[r2SCAN+U] In₃CrO₆ [R-3]: rms displacement at 298 K (In, c) = 0.064 Å, rms displacement at 298 K (In, perpendicular to c) = 0.061 Å, rms displacement at 298 K (Cr, c) = 0.059 Å, rms displacement at 298 K (Cr, perpendicular to c) = 0.057 Å, rms displacement at 298 K (O, c) = 0.075 Å, rms displacement at 298 K (O, perpendicular to c) = 0.072 Å
[r²SCAN] ScGe [Cmcm]: thermal pressure at 300 K (a) = 2.9 MPa/K, thermal pressure at 300 K (b) = 3.3 MPa/K, thermal pressure at 300 K (c) = 3.6 MPa/K